Simulation summary

GeICl [P3m1]
functional: r²SCAN+D4
theoretical difference between the minimum direct gap and the fundamental band gap of the freestanding monolayer: 0.35 eV
isolated-layer ionization energy IE (work function if metallic): 6.69 eV
work function difference ΔΦ between the two faces of a free-standing layer: 0.71 eV
theoretical bandgap difference ΔE$_g$ (isolated layer minus bulk crystal): 0.24 eV
2D magnetization M$_{2D}$ of a freestanding layer: 0 μB per nm²

cesium cobalt chloride (CsCoCl$_4$) [#88]
functional: r²SCAN+U+rVV10
volume: 33 Å3/atom